At the PET-OMat-S (machine-learned potential) level, the (110) surface of FeCo4 (I4/m) (13.2 Å film) shows a γ_surf of 2.52 J/m². At the LDA level, a (0001) slab of Mg3YSc3 (P63/m) (13.1 Å thick film) (remark: doubtful: it includes the strain energy of another functional's geometry) shows a γ_surf of 1.10 J/m². According to PET-OMat-S (machine-learned potential), a (11-20) slab of CoPd2Ni (R3m) (4.0 Å thick film) has a γ_surf of 1.74 J/m². According to PET-OMat-S (machine-learned potential), the (110) surface of BeCdSe2 (I-42d) (6.0 Å film) has a γ_surf of 0.36 J/m².